We ran PBEsol on Fe3Al2Ga (space group P-3m1) and found that its E_f is -0.3 eV atom⁻¹. When ordered ZnGa0.5Al0.5 (space group C2/m) is calculated with r²SCAN-L (remark: doubtful: the k-mesh, or the interpolation on it, may be too coarse), the average DOS within approximately ±0.2 eV of the Fermi level is 0.280 states/eV per atom and the average Fermi velocity is 13.99 10⁵ m/s. We ran PBEsol on Cd3CaO4 (space group Cmmm) and found that its average volume per atom is 13 Å³ per atom. We ran SevenNet-0 (machine-learned potential) on W2Mo4AlGa (space group P1) and found that its average volume per atom is 15 Å³ per atom. We ran PBEsol on Y2ScAlO6 (space group R-3) (under uniaxial strain of +0.8% in the [0001] direction) and found that its minimum optical phonon frequency ω_min at the Γ point (imaginary modes negative) is 119.1 1/cm, its mean high-frequency relative permittivity is 4.493, its directionally averaged long-wavelength refractive index is 2.120 and its signed birefringence (n_ε − n_ω) is -0.130. When Fe6C3N2 (space group R-3m) (P = 2 GPa) is calculated with r2SCAN, the calculated band gap is 0.0 eV. When Sc5Al3 (space group P4/mmm) is calculated with AM05 (remark: doubtful: it includes the strain energy of another functional's geometry), the E_f is -0.4 eV atom⁻¹. When CaAuSb (space group P63mc) (+2.4% biaxial strain in the (10-10) plane) is calculated with LAK, the average DOS within approximately ±0.2 eV of the Fermi level is 0.050 states/eV per atom. We ran HSE06+D3(BJ) on ordered Zr0.5Ti0.5Se2 (space group P2/m) ((001) plane strained biaxially by -1%) and found that its average DOS within approximately ±0.2 eV of the Fermi level is 0.059 states/eV per atom, its energy relative to the unstrained structure is 1.530 meV per atom and its average in-plane normal stress (+ tensile, − compressive) is -1.095 GPa. We ran v2-sregTM on Au6CuAl2 (space group C2/m) and found that its average DOS within approximately ±0.2 eV of the Fermi level is 0.278 states/eV per atom. When titanite-type CaGe2O5 (space group C2/c) (sheared by +3.6% between the [100] and [010] axes) is calculated with PBEsol0, the calculated minimum direct energy gap is 5.298 eV. We ran rVV10 on Ga5B3N7Sb (space group P3m1) and found that its average DOS within approximately ±0.4 eV of the Fermi level is 0.080 states/eV per atom.